Computed values

r²SCAN with HSE06 band edges predicts that Li on In's site in wurtzite InN (P63mc) (remark: this method missed its lab check) has a highest stable charge state of 2 e and a minimum stable charge state of 0.00 e.
HSE06 gives Cu_i–N_O in α-Al2O3 (charge -1, spin 1/2, about C1 symmetry, nucleus: O with 4 Al at 1.85 to 2.00 Å, 1.9 Å from the atom with the most spin) (remark: this charge is never the stable one) an oxygen-17 hyperfine interaction tensor eigenvalue closest to zero of -31.0 MHz, an oxygen-17 hyperfine interaction tensor eigenvalue with the middle absolute value of -31.1 MHz, a ¹⁷O principal hyperfine coupling constant (largest in magnitude) of -38.2 MHz and a core-polarisation term of the isotropic ¹⁷O HFCC of 1.09 MHz.
r²SCAN+rVV10 predicts that a 3-atom Nb cluster on bare NiAl(110) (lowest heaped or upright form) has a shortest Nb-Nb distance in the cluster of 2.21 Å, a shortest distance to a surface Ni atom of 2.48 Å, a Bader charge transfer from the cluster to the support (positive when the cluster loses electrons) of 0.69 e, a net Hirshfeld spin moment of the cluster of 0.6 Bohr magnetons and an adhesion energy relative to the free cluster frozen in its supported geometry (positive = bound) of 6.91 eV.
HSE06 on r²SCAN geometries predicts that an O atom (bonded to 1 In and 2 Ga; 2.56 Å from the defect) at interstitial H (charge -1; as H on metal; nearest metals Ga at 1.7 Å, In at 1.8 Å, Ga at 2.3 Å, In at 2.8 Å and Ga at 3.6 Å) in amorphous In-Ga oxide (In:Ga = 1:5) (remark: such values missed their lab check; a learned potential made the glass; usually not the lowest form at this charge) has a nuclear quadrupole coupling constant C_Q of ¹⁷O of 6.10 MHz.
r²SCAN on r²SCAN+rVV10 geometries predicts that a surface Hf atom (bonded to 3 O and 3 F, and to O of the adsorbate; 2.7 Å below the adsorbate-free surface's top heavy atom) beside intact adsorbed MeOH on amorphous HfO2 with 6.7 F per nm² (coverage 0.84 per nm²) (remark: one small patch, and a learned potential made the glass; the surface is metastable, as it has a lower form; a bond of the surface opens) has a Bader atomic charge q(Hf) in the electronic ground state of 2.70 e and a Q_Bader of Hf (final state, incl. core-hole charge) of 2.87 e.
r²SCAN ΔSCF on HSE06 geometries gives an N atom (bonded to 3 Ga at 1.91 to 1.95 Å and 1 Al at 1.92 Å; 2.3 Å from the defect's centre; 6.1 Å into the Al0.25Ga0.75N from the interface at the Ga face (0001) of GaN) at interstitial H (charge -1; 4.8 Å into the Al0.25Ga0.75N from the interface at the Ga face (0001) of GaN) in a stack of fully strained Al0.25Ga0.75N on (0001) GaN (remark: atoms' shifts narrowly missed their lab check; one small model of the interface; the alloy is an ordered stand-in) an EB(N 1s, with defect) − EB(N 1s, same atom without defect) of -0.54 eV.
HSE06 on r²SCAN geometries gives a Ga atom (bonded to 5 O at 1.84 to 2.04 Å) in amorphous Ga2O3 (quenched sample no. 8, free of defects) (remark: such values missed their lab check; a learned potential made the glass) a ⁷¹Ga quadrupolar coupling constant C_Q of 23.7 MHz.
r²SCAN gives Si_C–P_C in 4H-SiC (4H polytype, charge +1, Cs symmetry, local vibrational mode: the highest of 3, in a phonon gap) a mode kinetic energy fraction on the defect Si of 0.47, an E_kin(atom)/E_kin(mode) for one Si at 2.14 Å from the defect Si of 0.14, a mode kinetic energy fraction on the largest contributor of the 3 Si neighbors 2.15 Å from the defect's Si of 0.10, a mode kinetic energy fraction on the 2nd largest contributor of the 3 Si neighbors 2.15 Å from the defect's Si of 0.09, a 3rd largest fractional contribution to the kinetic energy of the mode among the 3 silicon atoms 2.15 Å from the defect's silicon atom of 0.05 and an angle between the c axis and the displacement of the defect Si atom of 46 deg.
PBEsol on HSE06 geometries gives Ti_Hf–C_O in ordered Hf0.5Zr0.5O2 (No. 7) (polar orthorhombic phase, Hf and Zr in alternate (001) planes, charge +1, spin 1/2, on the O site with 2 Hf and 1 Zr at a mean 2.11 Å, about C1 symmetry, nucleus: Hf with 6 O at 2.10 to 2.29 Å and 1 C at 2.29 Å, 2.29 Å from the atom with the most spin) (remark: hardly checked against measurements for such a metal; this charge is never the stable one; the isotropic part lacks core polarization) an A_iso(¹⁷⁷Hf) of 57.3 MHz and a dipolar ¹⁷⁷Hf hyperfine coupling constant T (A∥ = a_iso + 2T) of 8.49 MHz.
r²SCAN+rVV10 gives a surface Al atom (bonded to 3 N, and to F of the adsorbate; 0.1 Å below the adsorbate-free surface's top heavy atom) beside reacted hexafluoroacetylacetone (enol) (split into C5H2F5O2 (on Al and N) and F (on Al)) on clean AlN(10-10) surface (surface concentration Γ = 1.08 nm⁻²) (remark: other products may be lower) a d_min(Al–N) of 1.78 Å, a longest Al–N bond of 1.89 Å and an Al–F(ads) bond length of 2.06 Å.
r²SCAN gives Ge_Y–Al_Y in cubic Y2O3 (charge -1, on the Y site with 6 O at 2.25 to 2.33 Å and the Y site with 6 O at 2.28 Å, atom: Ge with 3 O at 1.90 to 2.04 Å, part of the defect) a ground-state q_Bader(Ge) of 1.27 e.
r²SCAN predicts that polar orthorhombic (Pca21) ZrO2 with Lu on 6.25% of the cation sites and compensating vacancies on 1.56% of the O sites ((001) film at +2% biaxial strain, one quasi-random Zr30Lu2O63 cell, uniform polarization reversal with oxygen crossing the cation planes, through Pbcm) (remark: the same calculation in r2SCAN+rVV10 missed its lab check; real films switch at far lower fields) has an Ec,int from the path's maximum slope, forward direction of 15.9 MV/cm and a backward-switching intrinsic Ec, from the steepest gradient of the energy–polarization path of 15.3 MV/cm.